Computed values

[DFT-r2SCAN] melt-quenched amorphous Al0.8B0.13Ca0.07O1.465 (remark: a learned potential made the glass): static dielectric constant = 8.797
[DFT-r2SCAN] melt-quenched amorphous Hf0.4Zr0.36Al0.24OxNy (N/(N+O) = 0.08) (remark: a learned potential made the glass): static dielectric constant = 18.266
[DFT-r2SCAN] melt-quenched amorphous H20O9Si71 (2.176 g/cc) (remark: a learned potential made the glass): static dielectric constant = 11.776
[DFT-r2SCAN] melt-quenched amorphous Ta0.72Hf0.22Zr0.06O2.36 (remark: a learned potential made the glass): static dielectric constant = 17.175
[DFT-r2SCAN] amorphous Ca31Al28Si22Ge19 oxide (remark: a learned potential made the glass): static dielectric constant = 8.078
[DFT-r2SCAN] melt-quenched amorphous Hf0.56Zr0.3La0.09Si0.05O1.955 (remark: a learned potential made the glass): static dielectric constant = 19.282
[DFT-r2SCAN] melt-quenched amorphous Ge31S19Te50 (remark: a learned potential made the glass): static dielectric constant = 19.717
[r2SCAN+rVV10] amorphous Ge20Te74Se6 (remark: a learned potential made the glass): static dielectric constant = 37.7
[DFT-r2SCAN] melt-quenched amorphous Hf0.78Zr0.22O2 (remark: a learned potential made the glass): static dielectric constant = 20.879
[DFT-r2SCAN] melt-quenched amorphous Si0.62B0.38OxNy (N/(N+O) = 0.54) (remark: a learned potential made the glass): static dielectric constant = 5.749
[DFT-r2SCAN] amorphous Si95Sr5 oxynitride with 93% N (remark: a learned potential made the glass): static dielectric constant = 8.548
[DFT-r2SCAN] melt-quenched amorphous La0.46Ti0.28Ge0.26O1.77 (remark: a learned potential made the glass): static dielectric constant = 18.700
[DFT-r2SCAN] amorphous Si82Mg18 oxynitride with 14% N (remark: a learned potential made the glass): static dielectric constant = 5.630
[DFT-r2SCAN] melt-quenched amorphous Hf0.58Ta0.28Zr0.09Al0.05O2.115 (remark: a learned potential made the glass): static dielectric constant = 18.299
[r2SCAN+rVV10] melt-quenched amorphous Ge0.2Te0.8 (remark: a learned potential made the glass): static dielectric constant = 33.1
[DFT-r2SCAN] melt-quenched amorphous Hf0.5Ta0.5O2.25 (remark: a learned potential made the glass): static dielectric constant = 20.295
[DFT-r2SCAN] melt-quenched amorphous Hf0.4Ti0.38Al0.22O1.89 (remark: a learned potential made the glass): static dielectric constant = 19.047
[DFT-r2SCAN] melt-quenched amorphous Al0.79Na0.21O1.29 (remark: a learned potential made the glass): static dielectric constant = 8.159
[DFT-r2SCAN] amorphous Sb23Si15Se54S8 (remark: a learned potential made the glass): static dielectric constant = 11.819
[DFT-r2SCAN] melt-quenched amorphous S43Sb57 (remark: a learned potential made the glass): static dielectric constant = 26.424
[DFT-r2SCAN] amorphous Al62Hf26Ba12 oxide (remark: a learned potential made the glass): static dielectric constant = 11.509
[DFT-r2SCAN] melt-quenched amorphous Si0.53Mg0.24B0.23OxNy (N/(N+O) = 0.15) (remark: a learned potential made the glass): static dielectric constant = 5.346
[DFT-r2SCAN] melt-quenched amorphous Ta0.67Ba0.33O2.005 (remark: a learned potential made the glass): static dielectric constant = 13.674
[DFT-r2SCAN] amorphous In60Ga32Zn8 oxide (remark: a learned potential made the glass): static dielectric constant = 13.749